First-principles data

At the r²SCAN level, a Ga atom (with a share of the trapped electrons; neighbours O at 1.84, 1.84 and 2.00 Å; nearest metal Ga at 2.42 Å; 3.32 Å from the defect) at interstitial H (charge -1; as a hydroxyl; nearest metals Zn at 2.5 Å, Ga at 2.7 Å, In at 2.9 Å, Ga at 3.3 Å and Ga at 3.6 Å) in low-density amorphous structure of InGaZnO4 at 5.24 grams per cubic centimetre (remark: a learned potential made the glass; metals trap two of the electrons, and in HSE06 such forms are almost never as stable as charge +1; includes a lasting rearrangement of the glass) shows a gain of s electrons in the atom's sphere (relative to the same atom without the defect) of 0.09.